When HGaO2 (space group Pnnm) is calculated with MACE-MPA-0 (machine-learned potential), the energy difference ΔE with respect to the Pmn21 phase is 9.82 meV per atom.

We ran PBEsol on TiNbO4 (space group Cmmm) (remark: doubtful: it includes the strain energy of another functional's geometry) and found that its energy difference ΔE with respect to the Pmn21 phase is 1.03 meV per atom.

When AgGaS2 (space group P-4m2) is calculated with PET-OMAD-S (machine-learned potential), the energy difference ΔE with respect to the Pmn21 phase is -64.49 meV per atom.

We ran SevenNet-0 (machine-learned potential) on SnO (space group Fm-3m) (remark: doubtful: it includes the strain energy of another functional's geometry) and found that its energy difference ΔE with respect to the Pmn21 phase is 389.7 meV per atom.

When InAlN2 (space group P-4m2) is calculated with PBEsol, the energy difference ΔE with respect to the Pmn21 phase is 3.97 meV per atom.

When MgZnO2 (space group P3m1) is calculated with LDA (VWN) (remark: doubtful: it includes the strain energy of another functional's geometry), the energy difference ΔE with respect to the Pmn21 phase is 0.40 meV per atom.